ordered W0.75Mo0.25O3 in Pmm2 ((100)-plane biaxial strain: +0.75%) was studied in HSE06@PBE, where its calculated electronic band gap equals 2.0 eV.